DFT results

r2SCAN+rVV10 shifted to the HSE06 gap gives orthorhombic TlKCsSb (Amm2, No. 38) a n (E ∥ a, λ = 589 nm) of 3.58, a refractive index at 589 nm for light polarized along b of 2.50 and a refractive index along the c axis at 589 nm of 3.27. r²SCAN gives Ti2Ni2Pd2InAl (P-4m2) a ΔHf of -0.57 eV atom⁻¹. r2SCAN with spin–orbit coupling gives orthorhombic AlCuNa₂As₂ (Ibam, No. 72) a SOC-induced valence-band spin splitting of 0.00 meV, a k-linear spin-splitting coefficient of the valence band of 0.00 eV Å, a spin splitting of the conduction band of 0.00 meV and a conduction band spin splitting parameter αc of 0.00 eV Å. r²SCAN predicts that ZnZr2Se4 (Fd-3m) has an unscreened Drude ħω_p of 2.84 eV, a lowest plasmon excitation energy of 1.49 eV, a width of the transparency window above the plasmon of 0.00 eV, a solar absorptance of an opaque sample of 62 %, a visible transmittance T_vis at a film thickness of 10 nm of 65 % and a mean imaginary part of the interband dielectric function from 800 to 2500 nm of 7.5. r2SCAN+rVV10 predicts that orthorhombic Sn₃Te₂Se (Immm, No. 71) has a single-crystal elastic constant C11 of 91.0 GPa, a single-crystal elastic constant C12 of 5.1 GPa, a single-crystal elastic constant C13 of 53.0 GPa, a single-crystal elastic constant C22 of 134 GPa, a single-crystal elastic constant C23 of 3.9 GPa and a single-crystal elastic constant C33 of 90.2 GPa. r²SCAN predicts that batisite (Ti₂BaNa₂Si₄O₁₄) (Ima2, No. 46) has a ρ of 3.48 g/cc. Experiment gives Ti2BaNa2Si4O14 (Ima2) a density of 3.432 g/cm³ (batisite). r²SCAN predicts that tetragonal AlIn₄Hf₅ (P4/mmm, No. 123) has a Hf-5d N(EF) per eV per Hf atom of 0.85, an In-5s N(EF) per eV per In atom of 0.022, an In-5p N(EF) per eV per In atom of 0.17 and an Al-3p N(EF) per eV per Al atom of 0.19. r²SCAN gives tetragonal Cu₂Nd₂O₂SeS (P4mm, No. 99) a ΔHf of -2.16 eV atom⁻¹.